Computed values

At the rev-vdW-DF2 level, Sn<sub>Si</sub> in BaAu<sub>3</sub>Si (#11) (sublattice concentration 1/6) (remark: doubtful: it includes the strain energy of another functional's geometry) shows a substitution energy of 0.53 eV.

According to DFT-r2SCAN, Al<sub>Ta</sub> in anti-CdI2-type ditantalum carbide (sublattice concentration 1/18) has a substitution energy of 1.78 eV.

At the optB88-vdW level, Br substituting for S (site 6 of 7) in W4S7Te (Pm) (1 in 28) (remark: doubtful: it includes the strain energy of another functional's geometry) shows a substitution energy of 2.09 eV.

At the PET-OMat-S (machine-learned potential) level, Sn substituting for Ga (next to 8 Ga and 4 La) in LaScGa6 (P4/mmm) (1 in 24) shows a substitution energy of 0.05 eV.

According to r2SCAN+rVV10, Ga<sub>Ni</sub> in HfNi<sub>2</sub>Si<sub>2</sub> (#139) (sublattice concentration 1/10) has a substitution energy of 1.54 eV.

According to DFT-r2SCAN, Nb<sub>Sb</sub> in famatinite-type Cu<sub>3</sub>SbSe<sub>4</sub> (sublattice concentration 1/4) has a substitution energy of -1.68 eV.

At the PBEsol+D3 level, Se<sub>P</sub> (site 2 of 2) in Al<sub>7</sub>P<sub>4</sub>As<sub>3</sub> (#5) (sublattice concentration 1/8) (remark: doubtful: it includes the strain energy of another functional's geometry) shows a substitution energy of 0.43 eV.

At the MACE-MPA-0 (machine-learned potential) level, La<sub>Ba</sub> in BaYBSe<sub>4</sub> (#11) (sublattice concentration 1/8) shows a substitution energy of 0.42 eV.

At the optB88-vdW level, Cd<sub>Sn</sub> in Ni<sub>2</sub>SnAs (#59) (sublattice concentration 1/8) (remark: doubtful: it includes the strain energy of another functional's geometry) shows a substitution energy of 0.15 eV.

At the MS-B86bl level, Si<sub>C</sub> (next to 3 Ti and 3 V) in Ti<sub>5</sub>V<sub>3</sub>C<sub>2</sub>N<sub>2</sub> (#8) (sublattice concentration 1/4) (remark: doubtful: it includes the strain energy of another functional's geometry) shows a substitution energy of 3.02 eV.

At the r2SCAN+D4 level, Se substituting for As (site 3 of 3) in InGa5PAs5 (P2) (1 in 10) (remark: doubtful) shows a substitution energy of 0.50 eV.

According to rev-vdW-DF2, Ba<sub>Ca</sub> in Ca<sub>2</sub>Rh<sub>3</sub>Pt (#166) (sublattice concentration 1/8) (remark: doubtful: it includes the strain energy of another functional's geometry) has a substitution energy of 1.04 eV.

At the PET-MAD-S 1.6 (machine-learned potential) level, Bi substituting for Sn in Cu7Sn (Fm-3m) (1 in 4) shows a substitution energy of 1.32 eV.

At the DFT-HSE06 level, Sb<sub>Ca</sub> (site 2 of 3) in ordered Sr<sub>0.25</sub>Ca<sub>0.75</sub>HfO<sub>3</sub> (#6) (sublattice concentration 1/6) shows a substitution energy of 6.45 eV.

At the DFT-HSE06 level, Pb substituting for Al (next to 6 Al and 8 Ru) in Ru3CuAl4 (Pmmm) (1 in 16) shows a substitution energy of 3.33 eV.

According to r2SCAN+SOC, Hf<sub>Zr</sub> in FeB-type zirconium monogermanide (sublattice concentration 1/16) (remark: doubtful: it includes the strain energy of another functional's geometry) has a substitution energy of 0.39 eV.

According to DFT (LDA), I<sub>Te</sub> in ZrOTe (#129) (sublattice concentration 1/8) (remark: doubtful: it includes the strain energy of another functional's geometry) has a substitution energy of -0.35 eV.

At the MACE-MPA-0 (machine-learned potential) level, Sn substituting for Bi (12-fold site) in Ba5Bi2O2 (P4/mmm) (1 in 8) shows a substitution energy of 0.87 eV.

According to MACE-MPA-0 (machine-learned potential), Co<sub>Pd</sub> in WPdNi<sub>6</sub> (#123) (sublattice concentration 1/4) has a substitution energy of 0.46 eV.

According to DFT (LDA), Br<sub>S</sub> in ordered ZnS<sub>0.2</sub>Se<sub>0.6</sub>Te<sub>0.2</sub> (#160) (sublattice concentration 1/4) (remark: doubtful: it includes the strain energy of another functional's geometry) has a substitution energy of 1.30 eV.

At the DFT-r2SCAN level, Fe<sub>Cd</sub> in orthorhombic cadmium diphosphide (sublattice concentration 1/8) shows a substitution energy of 0.92 eV.

At the r2SCAN+rVV10 level, Se<sub>Cl</sub> in LiH<sub>2</sub>OCl (#51) (sublattice concentration 1/8) shows a substitution energy of 3.38 eV.

At the DFT-HSE06 level, Zr<sub>La</sub> in MgLaPd<sub>2</sub>Ga (#119) (sublattice concentration 1/5) shows a substitution energy of 1.34 eV.

At the DFT-PBEsol level, Nb<sub>Cr</sub> (14-fold site) in A15 chromium metal (sublattice concentration 1/32) shows a substitution energy of 0.74 eV.

At the r2SCAN-L level, Cd<sub>Mg</sub> in MgZr<sub>2</sub>N<sub>3</sub> (#62) (sublattice concentration 1/8) (remark: doubtful: it includes the strain energy of another functional's geometry) shows a substitution energy of 3.25 eV.

At the DFT-r2SCAN level, Cr<sub>V</sub> in paramontroseite vanadium(IV) oxide (sublattice concentration 1/8) (remark: doubtful) shows a substitution energy of 0.80 eV.

According to PET-OMAD-S (machine-learned potential), As<sub>Cu</sub> in L12 AuCu<sub>3</sub> (sublattice concentration 1/24) has a substitution energy of 0.64 eV.

According to DFT-r2SCAN, Mn<sub>Rh</sub> in CrRh<sub>2</sub>Se<sub>4</sub> (#2) (sublattice concentration 1/8) has a substitution energy of -0.76 eV.

According to r2SCAN+D3(BJ)+SOC, Bi<sub>Se</sub> (site 3 of 4) in ordered HfS<sub>0.8</sub>Se<sub>0.8</sub>Te<sub>0.4</sub> (#8) (sublattice concentration 1/8) (remark: doubtful: it includes the strain energy of another functional's geometry) has a substitution energy of 2.89 eV.

According to DFT (LDA), In<sub>Ga</sub> (next to 2 Co and 3 Ga) in LaCoGa<sub>6</sub> (#123) (sublattice concentration 1/24) (remark: doubtful: it includes the strain energy of another functional's geometry) has a substitution energy of 0.48 eV.

At the DFT-r2SCAN level, Cu<sub>Pd</sub> in Sc<sub>4</sub>Ru<sub>3</sub>Pd (#123) (sublattice concentration 1/4) shows a substitution energy of 1.21 eV.

According to DFT-PBEsol, Ge<sub>C</sub> (5-fold site) in dimagnesium tricarbide (#12) (sublattice concentration 1/24) has a substitution energy of 2.11 eV.